| Crystal | Symmetry | System | Functional | Remark | Result |
|---|---|---|---|---|---|
| orthorhombic ordered Ga$_{0.2}$Al$_{0.8}$N (100) surface | No. 36 | - | DFT-r2SCAN | - | surface energy 2.29 J/m2 |
| orthorhombic Ag$_2$SiTe$_2$Se | No. 36 | - | DFT-HSE06 | - | theoretical least direct gap 1.45 eV; theoretical band gap with spin-orbit coupling 1.04 eV |
| Sc2ThLaBaSiSbS | P4/nmm, #129 | - | DFT-r2SCAN | the magnetic order is undecided | net moment 0.28 μB/atom |
| Ca2WTeO8 | P2 | - | DFT-r2SCAN | - | electronic permittivity by r2SCAN 3.69 |
| TiPt8 | I4/mmm | - | DFT-r2SCAN | - | shear modulus 91 GPa; Young's modulus 246 GPa |
| hexagonal nickel nitride | - | - | DFT-r2SCAN | - | net moment 0.00 μB/atom |
| tetragonal WBeSi$_{10}$C$_{12}$ | No. 111 | - | DFT-r2SCAN | - | energy of formation -0.14 eV/atom |
| orthorhombic HfW$_2$Mo$_9$N$_6$ | No. 44 | - | DFT-r2SCAN | - | bulk modulus 299 GPa |
| Na2Ag3MgTe4 | P-3m1 | (10-10) surface | DFT-r2SCAN | - | surface energy 0.29 J/m2 |
| trigonal TlCu$_{18}$In$_9$Ga$_8$O$_{36}$ | No. 164 | - | DFT-r2SCAN | - | shear modulus 45 GPa; Young's modulus 122 GPa |
| NaZnSbSe4 | I-4 | - | DFT-HSE06 | - | theoretical band gap 2.34 eV |
| langasite-type strontium gallium germanate (02$\bar{2}$1) surface | - | - | DFT-PBEsol | - | surface energy 1.11 J/m2 |